First-principles data

We ran r2SCAN with a full core hole on an O atom (neighbours Ga at 1.87 Å (which has 4 O), Ga at 1.89 Å (4 O), In at 2.13 Å (5 O)) in low-density amorphous InGaZnO₄ (4.75 g/cm³) (defect-free, quenched sample 6, rearranged to a lower form, 1 eV broadening, energy scale calibrated to ZnO's measured peak) (remark: such values missed their lab check; a learned potential made the glass) and found that its X-ray absorption onset E_onset at the O K edge (0.25 Mb criterion) is 532.24 eV, its center of mass of the O K-edge XAS spectrum between 528 and 548 eV is 538.58 eV, its 1st peak energy in O K-XANES (of 2 peaks) is 534.6 eV and its absorption peak position E_peak at the O K edge (peak 2 of 2) is 541.1 eV.